First-principles data

[ωB97M-V//ωB97X-D3(BJ)] gaseous Rh(C5Me5)(C2H4), name: (ethylene)(pentamethylcyclopentadienyl)rhodium (remark: not checked against measurements): vertical ionization energy = 6.32 eV, adiabatic ionization energy = 5.93 eV, vertical electron affinity = 0.30 eV, adiabatic electron affinity = 0.78 eV, anion vertical detachment energy = 1.10 eV
[r²SCAN+rVV10] amorphous Al2O3 with 7.2 OH per nm², reaction C3H9Si* + H2 → C3H10Si + H* at a full inhibitor layer of (diethylamino)trimethylsilane (bound by SiMe3(NEt2) + H* → SiC3H9* + C4H11N; 2.7 per nm²), 1.11 nm² cell (remark: one patch of a glass that a learned potential made; the slab has a lower form): Si-H distance at the transition state (a bond that the reaction forms) = 1.79 Å, H-O distance at the transition state (a bond that the reaction forms) = 1.07 Å, H-H distance at the transition state (a bond that the reaction breaks) = 1.24 Å, Si-O distance at the transition state (a bond that the reaction breaks) = 1.79 Å, lower bound on the transition state's imaginary frequency = 757 cm-1
[r²SCAN+rVV10] free-standing HfO2 slab (parent phase: monoclinic P21/c, orientation: (111), cation layers: 5), with 1 × (O replaced by 2 F) on each face per 49 Å² cell (remark: not checked against measurements): effective coordination number in cation layer 1 (counted from the surface, mean of both faces) = 5.8, effective coordination number in cation layer 2 (counted from the surface, mean of both faces) = 6.7, effective coordination number in cation layer 3 (counted from the surface, mean of both faces) = 6.7
[transition-state theory on rev-vdW-DF2//r²SCAN+rVV10] otherwise Cl-terminated Si(001)-(2×1), reaction SiH2Br2(g) → SiH2Br* + Br* (dissociative adsorption) at the two atoms of one dimer (bare Si and bare Si), 2.36 nm² cell (remark: r2SCAN+rVV10 missed its lab check on barriers): log10 of the rate of crossing the barrier in s⁻¹ (from the gas at 1 Torr, per free site, 600 °C) = 4.3, log10 of the rate of crossing the barrier in s⁻¹ (from the gas at 1 Torr, per free site, 800 °C) = 3.7, log10 of the rate of crossing the barrier in s⁻¹ (from the gas at 1 Torr, per free site, 1000 °C) = 3.3, log10 of the rate constant of crossing the barrier in s⁻¹ (from the adsorbed state, 400 °C) = 11.3, log10 of the rate constant of crossing the barrier in s⁻¹ (from the adsorbed state, 600 °C) = 11.4, log10 of the rate constant of crossing the barrier in s⁻¹ (from the adsorbed state, 800 °C) = 11.6
[transition-state theory on r²SCAN+rVV10 (no better than guessing on published processes)] bare TiN(100) versus amorphous SiO2 with 4.1 OH per nm², initial uptake of tricarbonyl(trimethylenemethane)ruthenium after the inhibitor ethanol (100 Pa; a full layer wherever it stays), precursor at 10 Pa (remark: this method missed its lab check on sticking probabilities; first steps on ideal surfaces, not a film's selectivity; one patch of a glass that a learned potential made; the limits are for a further step that takes 1 s or no time; the reference surface relaxed to a lower form; the slab has a lower form; this approach missed its lab check on selectivity; uptake on TiN(100) may be too low): lower limit of log10 of the uptake rate on TiN(100) over that on SiO2 (250 °C) = -18.8, lower limit of log10 of the uptake rate on TiN(100) over that on SiO2 (350 °C) = -17.5, upper limit of log10 of the uptake rate on TiN(100) over that on SiO2 (250 °C) = -17.3, upper limit of log10 of the uptake rate on TiN(100) over that on SiO2 (350 °C) = -12.2
[r2SCAN] P at the symmetric Σ9 (221)[1-10] tilt GB in Cu (fcc), substituting for Cu, 2.61 solute atoms per nm²: shortest P-Cu distance = 2.29 Å, Bader charge of the P solute = -0.59 e, expansion normal to the boundary, relative to the clean one = -0.04 Å
[rev-vdW-DF2//r²SCAN+rVV10] HCl-modified wurtzite ZnO(10-10) (4.5 molecules/nm² adsorbed on the clean surface), removal of one surface atom as H2O(g), 1.34 nm² cell (remark: not checked against measurements; an upper bound): removal energy (at the easiest site found, with any ligands taken from the surface) = 1.92 eV
[HSE06+rVV10 on r²SCAN+rVV10 geometries] one platinum atom on an unsupported, defect-free monolayer of 1T-HfS2, where it lands, in a periodic sheet of 48 atoms: highest filled level relative to the vacuum (on the atom's side) = -6.61 eV, lowest empty level relative to the vacuum (on the atom's side) = -4.85 eV
[HSE06-D3(BJ)//r²SCAN+rVV10] amorphous SiO2 with 4.1 OH/nm², full inhibitor layer of (3-aminopropyl)triethoxysilane (bound by APTES + H* → SiC7H18NO2* + C2H6O), 1.45 nm² cell, 1.4 molecules per nm² (remark: r2SCAN+rVV10 missed its lab check on layers' densities and losses; one patch of a glass that a learned potential made; the slab has a lower form): mean reaction energy per molecule = -1.44 eV, reaction energy of putting back the most weakly held molecule = -1.40 eV
[B3LYP-D4/C-PCM] cleavage by HF in water of the Si–N bond of a corner SiF-NH unit in the silicon nitride cage cluster Si4(NH)6 with its remaining corners capped by H, 3 further explicit waters, etchant at 1 mol/L, associative path (remark: this method missed its lab check; ωB97M-V's Si-N barriers are far below those from measured etch rates): Gibbs energy rise at 25 °C (between the two points that set ωB97M-V's barrier) = 26.9 kJ/mol
[ωB97M-V//ωB97X-D3(BJ)] gaseous P(tBu), name: (tert-butyl)phosphorus (remark: not checked against measurements): vertical ionization energy = 8.53 eV, vertical electron affinity = 0.77 eV, adiabatic electron affinity = 0.87 eV, anion vertical detachment energy = 0.88 eV
[DD-PBE0 on HSE06 geometries] zinc-blende SiGe (space group F-43m), B on Si's site next to a vacancy of Si, an ordered alloy, charge 0, spin 1/2, about Cs symmetry, nucleus: Si with 4 Ge at 2.41 Å, 6.1 Å from the atom with the most spin: net spin on the atom (in its Voronoi cell) = 0.014 electrons
[LC-ωPBE-D3(BJ)/SMD//B3LYP-D4] H3PO4-assisted attack of water on Si(OH)3-OAl(OH)2(H2O) (a cluster representing aluminum silicate) that breaks the Si–O bond in aqueous solution, 3 further explicit waters, etchant at 1 mol/L, an alternative to the lowest path found, associative path (remark: this method missed its lab check; the metal has fewer neighbors than in many solids, so may react far more easily than its film; the metal may hold too few waters; forms with a further bridge, which can be much lower, were left out): Gibbs energy barrier at 25 °C (largest rise from the reactants or any minimum reached first) = 77.6 kJ/mol
[LDA] wurtzite GaN containing 8.33 at.% yttrium relative to total cations, (0001) film at +2% biaxial strain, one quasi-random Ga44Y4N48 cell, single domain (remark: not checked against measurements): elastic constant C11 = 296 GPa, elastic constant C12 = 113 GPa, elastic constant C13 = 101 GPa, elastic constant C33 = 304 GPa, elastic constant C44 = 90 GPa
[r²SCAN+rVV10] one Mo atom on free-standing monolayer h-BN with a single B vacancy, at 4% biaxial tension, at the transition state for passing through: distance from the sheet's mid-plane = 0.00 Å, Bader charge of Mo = 1.52 e, Hirshfeld moment of Mo = 2.37 μB, net spin moment = 3 μB, shortest Mo-N distance = 1.87 Å, deformation energy of the sheet = 0.64 eV
[r2SCAN] 3C-SiC (space group F-43m), Cr on Si's site, charge +2: on-site force constant of Cr (in any direction) = 30.1 eV/Å²